We ran DFT-r2SCAN on a chlorine-on-boron substitution in La3Pt9ZnB2 (P-3m1) (1 of 4 replaced) and found that its ⟨d_NN⟩ (dopant site, 6-fold coordination) is 2.833 angstrom and its relative variation of the volume per atom is 6.399 %.

When the (001) face of Y2HfO5 (Cmcm) (film 16.1 angstroms in thickness) is calculated with DFT-r2SCAN, the average nearest-neighbor distance ⟨d_NN⟩ is 2.094 angstrom, the slab thickness between the outermost nuclei is 14.26 angstrom and the minimum atomic pair distance r_min is 1.958 angstrom.

We ran DFT-r2SCAN on a neutral Sc-on-Cu antisite in Sc4IrNiCu2 (R-3m) (32-atom cell) and found that its mean radial displacement of the defect's first coordination shell (positive outward) is 0.115 angstrom and its maximum host-atom displacement is 0.239 angstrom.

When a carbon-on-silicon substitution in Zn2SiO4 phase II (1 of 8 replaced) is calculated with DFT-PBEsol, the energy of substitution is 5.48 eV.

We ran mBEEF on TiMo2Pt (P4_2/mmc) and found that its density of states within about 0.4 eV of the Fermi energy is 1.078 states/eV per atom.

When an aluminum-on-nickel substitution (site 5 of 5) in CoNi5 (Amm2) (1 of 30 replaced) is calculated with DFT-r2SCAN, the lattice parameter a is 4.027 angstrom, the unit-cell parameter b is 2.459 angstrom, the c is 12.85 angstrom, the ⟨d_NN⟩ (dopant site, 12-fold coordination) is 2.480 angstrom and the relative variation of the volume per atom is 0.601 %.

We ran MACE-MPA-0 (machine-learned potential) on a neutral Mo vacancy (site 2 of 4) in W5Mo7 (P2/m) (24-atom cell, W-rich) and found that its defect formation enthalpy ΔH_f is 3.12 eV.

We ran HISS on the (100) face of CaPdAuGa2 (P4/nmm) (film 8.4 angstroms in thickness) (remark: doubtful) and found that its density of states within about 0.2 eV of the Fermi energy is 0.485 states/eV per atom.

We ran DFT-r2SCAN on In2Cu2Hf2SeS5 (Pm) and found that its average distance from Se to its 3 nearest neighbors is 2.720 angstrom and its average distance from S to its 3 nearest neighbors is 2.448 angstrom.

We ran PBEsol+SOC on the (0001) surface of Co (P6/mmm) (3.2 Å film) and found that its magnetization M is 1.73 μB per atom.

When Sc4Rh2Ga (R-3m) is calculated with PET-MAD-S 1.6 (machine-learned potential), the formation energy from the elements is -0.79 eV/atom.

We ran RS-DDH on a neutral rubidium vacancy defect in RbK3Au2Sb2 (Pm) (32 atoms/cell) and found that its calculated width of the largest electronic gap close to E_F is 1.065 eV and its largest atomic spin magnetic moment is 0.119 μ_B.

We ran PET-OMat-S (machine-learned potential) on a neutral Cs vacancy in CsTe4 (P21/c) (40-atom cell, Cs-rich) and found that its defect formation enthalpy ΔH_f is 2.31 eV.

When Ag3Cl4F2 (Imm2) is calculated with rev-vdW-DF2, the mean atomic volume is 21.7 Å3/atom.

We ran rMS-RPBEl on TiTaIr2 (P4/mmm) and found that its density of states within about 0.4 eV of the Fermi energy is 0.526 states/eV per atom.

We ran r2SCAN+D3(BJ) on a two-dimensional crystal of Hf2VS6 (R-3) (1 layer thick) and found that its calculated band-gap energy is 0.00 eV.

We ran DFT-PBEsol on the (100) face of ScZr2Ni2 (P4/mbm) (film 3.6 angstroms in thickness) and found that its surface energy γ is 1.99 J m⁻².

We ran MACE-MPA-0 (machine-learned potential) on the (110) face of YZrZn2 (P4/mmm) (film 9.6 angstroms in thickness) and found that its surface energy γ is 1.11 J m⁻².

We ran rVV10 on an iodine-on-sulfur substitution in Zr2PS2 (R-3m) (1 of 14 replaced) and found that its energy of substitution is 0.47 eV.

When a nickel-on-gold substitution in Sc3PtAu2In3 (P31m) (1 of 6 replaced) is calculated with DFT-HSE06, the density of states within about 0.4 eV of the Fermi energy is 0.371 states/eV per atom.

We ran DFT-r2SCAN on a neutral Mn vacancy in MnGa2O4 (I-4) (35-atom cell, from the pure elements) and found that its defect formation enthalpy ΔH_f is 4.36 eV.

We ran DFT-PBEsol on a neutral oxygen vacancy defect (next to 3 Li and 3 Ta) in Li3TaO4 (I-43m) (32 atoms per supercell, pure elements as reference) and found that its defect formation enthalpy ΔH_f is 5.97 eV.

When In4AlP3SbAs (Cm) is calculated with DFT-PBEsol, the energy relative to the composition-weighted average of In4AlP3As2 and In4AlP3Sb2 in their Imm2 forms is 2.662 meV per atom.

We ran DFT-r2SCAN on a bromine-on-astatine substitution (2-fold site) in a sheet of LaAt3 (1 of 24 replaced) and found that its lattice parameter a is 4.499 angstrom, its unit-cell parameter b is 10.47 angstrom, its thickness between the outermost atoms is 5.075 angstrom, its ⟨d_NN⟩ (dopant site, 2-fold coordination) is 2.965 angstrom and its change in the in-plane area per atom is -0.480 %.

We ran DFT (LDA) on the (100) face of CaPtGeSi2 (I4mm) (film 8.5 angstroms in thickness) and found that its work function φ is 4.44 eV.

When the (010) surface of InMnF3 (Ama2) (13.5 Å film) is calculated with DFT-r2SCAN (remark: not the ground state), the largest atomic spin magnetic moment is 4.287 μ_B.

When Pd substituting for Cu in MgYCu2 (Fm-3m) (6.25% Pd) is calculated with DFT-HSE06, the density of states within about 0.4 eV of the Fermi energy is 0.580 states/eV per atom.

We ran N12 on LiSnAs (R-3m) and found that its bulk modulus is 39 GPa.

When the (11-20) face of CoPtGe4 (R-3m) (film 8.1 angstroms in thickness) is calculated with DFT (LDA), the work function φ is 5.03 eV.

When the (001) face of Pt7Ag5 (C2/m) (film 13.7 angstroms in thickness) is calculated with DFT-r2SCAN, the density of states within about 0.2 eV of the Fermi energy is 0.583 states/eV per atom.

When the (11-20) surface of MgTi2C (R-3m) (7.7 Å film) is calculated with DFT-HSE06 (remark: doubtful: it includes the strain energy of another functional's geometry), the surface energy γ is 2.31 J m⁻².

We ran DFT-HSE06 on Pd3Cu (Pm-3m) and found that its calculated band-gap energy is 0.00 eV.